clean hexagonal La2O3(0001), ordered monolayer of the amine C6H7N (R-NH2 → RNH2*, R = phenyl), molecular coverage 4.99 nm⁻², 2 per periodic cell; rev-vdW-DF2 (remark: this kind of calculation missed its lab check; such changes were mostly too negative); coating-induced vacuum level shift without band bending -0.39 eV
otherwise H-covered 3C-SiC(001)-2×1, reaction H2(g) + Cl* → H* + HCl(g) (exchange with a surface group; the two bonds swap partners) at a surface Si atom, a neighbouring Si bears H, 1.52 nm² cell; rev-vdW-DF2//r²SCAN+rVV10 (remark: not checked against measurements); pre-reaction adsorption energy, negative when bound -0.04 eV; net reaction energy including product desorption, from separated reactants to separated products 0.80 eV; energy of the adsorbed products relative to the separated reactants, before desorption 0.65 eV; desorption energy of the gaseous product 0.15 eV
m-hafnium dioxide, Ca-for-Hf substitution complexed with an O vacancy (Ca_Hf–V_O), 3-fold Hf-coordinated O site, mean distance 2.08 Å, total magnetic moment 0 μB for q = 0 and 1 μB for q = -1, metastable configuration for q = -1; HISS (remark: the host also self-traps holes; such barriers missed their lab check, and real ones can be far lower); non-radiative hole-capture barrier by Marcus theory, starting from charge state -1 2.21 eV
zinc-blende gallium monophosphide, N-for-P substitution complexed with a Ga vacancy (N_P–V_Ga), charge -2, spin 1/2, about C1 symmetry, nucleus: P with 3 Ga at 2.33 to 2.37 Å, 3.44 Å from the atom with the most spin; r²SCAN on HSE06 geometries (remark: the isotropic part lacks core polarization); isotropic hfcc a(³¹P) 470 MHz; b(³¹P) (A∥ = a + 2b) 88.2 MHz
niobium subnitride (Nb2N) in P-31m, No. 162, Pd diffusing by the vacancy mechanism, substitutional on the Nb site, paired with V_Nb; optB86b-vdW on r²SCAN geometries (remark: the same calculation in r2SCAN missed its lab check); activation energy for diffusion with a frozen-in vacancy concentration 2.77 eV
amorphous SiO2 with a surface F coverage of 4.1 nm⁻², etch step (*O)2SiF2 + FNO(g) → (*O)SiF3 + *ONO (FNO breaking the Si-O back bond; once the site has reacted with 1 HF), at the Si atom initially bonded to two F (1.56, 1.57 Å) and two O (1.60, 1.60 Å), 1.60 Å bond cleaved, 1.45 nm² surface cell; rev-vdW-DF2//r²SCAN+rVV10 (remark: r2SCAN+rVV10 missed its lab check on barriers; a lower path may exist; one patch of a glass that a learned potential made; one site of one small amorphous model; the surface is metastable, as it has a lower form); energy barrier from the adsorbed reactants to the transition state 0.34 eV; ΔETS vs. isolated reactants 0.01 eV; reverse barrier 0.23 eV; overall activation barrier ΔE‡ (largest uphill difference between any state and a subsequent one) 0.34 eV
F-for-OH exchanged GaN(10-10) at 1.0 per nm², with one OH on each top Ga and one H on each top N before the exchange, reaction OH(surface) + HF(g) → F(surface) + H2O(g), 0.99 nm^2 surface supercell; r²SCAN+rVV10 (remark: not checked against measurements); avg. reaction energy, zero to current coverage -0.26 eV
a single Bi adatom at an A step (with a square microfacet) of Hf(0001); DFT (PBEsol); total-energy difference, adatom at the base of the step minus adatom on the terrace -0.643 eV